Calculations on cubic BN (F-43m) with C/(C+N) = 3.12% (2.7×10²¹ cm⁻³) (periodic impurity array (q = 0), undoped r2SCAN latt. params., site sym. -43m) with r²SCAN (remark: not checked against measurements; another form is close in energy, and other methods may prefer it) yield a difference in Fermi level depth in the valence band (with SOC minus without, undoped host, rigid bands, equal hole count) of 0.007 eV.
Calculations on Ta in an interstitial position (Ta_i) in β-silicon nitride (total spin moment of 0 μB in the -1 charge state and 1 μB in the -2 charge state, with a metastable structure in the -1 charge state) with HISS (remark: one charge is never the lowest (negative U); a lower electronic state was found; the same atoms are lower as another defect; such values missed their lab check) yield an E_em^vert (e⁻ capture, initial q = -1) of 1.42 eV, a vertical electron photoionization energy of the defect in charge state -2 of 2.63 eV, a vertical emission energy for radiative hole capture at charge state -2 of 3.99 eV and a vertical valence-band-to-defect transition energy, initial charge -1 of 5.20 eV.
With transition-state theory with Eckart tunneling on CCSD(T)//ωB97X-D3(BJ), we obtain for the gas-phase ligand-exchange reaction GeH4 + SiH2I2 → GeH3I + SiH3I (remark: not checked against measurements; its basis overbinds saddles with such heavy atoms, so the barrier is probably too low) a base-10 logarithm of the limiting high-pressure rate constant k_∞ in cm³ molecule⁻¹ s⁻¹ at 100 °C of -38.9, a base-10 logarithm of the limiting high-pressure rate constant k_∞ in cm³ molecule⁻¹ s⁻¹ at 200 °C of -33.3, a base-10 logarithm of the limiting high-pressure rate constant k_∞ in cm³ molecule⁻¹ s⁻¹ at 300 °C of -29.7 and a base-10 logarithm of the limiting high-pressure rate constant k_∞ in cm³ molecule⁻¹ s⁻¹ at 400 °C of -27.1.
With r2SCAN with half a core hole, we obtain for an O atom (neighbours Ga at 1.83 Å (which has 4 O), In at 2.05 Å (5 O), In at 2.14 Å (6 O)) in amorphous In-Ga-Zn oxide (In:Ga:Zn = 3:2:1) (defect-free, quenched sample 1, 1 eV broadening, energy scale calibrated to ZnO's measured peak) (remark: such values missed their lab check; a learned potential made the glass) an oxygen K-edge XAS onset (0.25 Mb cross-section threshold) of 531.68 eV, a spectral centroid E_c of the oxygen K-edge absorption in the range 528 to 548 eV of 538.72 eV, a 1st peak energy in O K-XANES (of 2 peaks) of 536.6 eV and a photon energy of O K-edge absorption peak 2 of 2 of 541.4 eV.